At the r2SCAN+rVV10 level, As1 Rb3 in P6_3/mmc shows a per cent change in a-axis length for a unit-cell volume change of 1 per cent of 0.33 and a percentage change in lattice constant c for a volume change of 1% of 0.35. According to DFT (r2SCAN), La1 Mg2 N4 Ta1 in Pmn2_1 has a per cent change in a-axis length for a unit-cell volume change of 1 per cent of 0.01, a relative change in lattice constant b (%) for a volume expansion of 1% of 0.61 and a percentage change in lattice constant c for a volume change of 1% of 0.38. At the DFT (r2SCAN) level, Al3 Fe1 Si2 in Pbcn shows a per cent change in a-axis length for a unit-cell volume change of 1 per cent of 0.34, a relative change in lattice constant b (%) for a volume expansion of 1% of 0.34 and a percentage change in lattice constant c for a volume change of 1% of 0.32.